{"formula": "Cu2KNbSe4", "sg": "No. 40", "xc": "r2SCAN+rVV10", "net magnetic moment [μB per atom]": 0.00}
{"formula": "Ag4Sb2Sr", "sg": "No. 166", "xc": "r2SCAN+rVV10", "net magnetic moment [μB per atom]": 0.00}
{"formula": "Cd2SnSe3", "sg": "R3m", "xc": "LDA", "net magnetic moment [μB per atom]": 0.00}
{"formula": "La2ThPb", "sg": "P4/mmm", "xc": "PBEsol", "net magnetic moment [μB per atom]": 0.00}
{"formula": "Ga9Ni8", "sg": "No. 164", "xc": "r2SCAN", "net magnetic moment [μB per atom]": 0.00}
{"formula": "B2O6RbV", "sg": "No. 31", "xc": "r2SCAN", "net magnetic moment [μB per atom]": 0.00}
{"formula": "BiIPt", "sg": "No. 156", "xc": "r2SCAN+D4", "net magnetic moment [μB per atom]": 0.00}
{"formula": "F4NaNbO", "sg": "No. 5", "xc": "r2SCAN+rVV10", "net magnetic moment [μB per atom]": 0.00}
{"formula": "CuScTe2", "sg": "No. 156", "xc": "r2SCAN", "net magnetic moment [μB per atom]": 0.00}
{"formula": "Ba3Nb6O26Si4", "sg": "No. 157", "xc": "r2SCAN", "net magnetic moment [μB per atom]": 0.00}
{"formula": "ClPSi", "sg": "No. 31", "xc": "r2SCAN+D4", "net magnetic moment [μB per atom]": 0.00}
{"formula": "HgLi8", "sg": "No. 162", "xc": "r2SCAN", "net magnetic moment [μB per atom]": 0.00}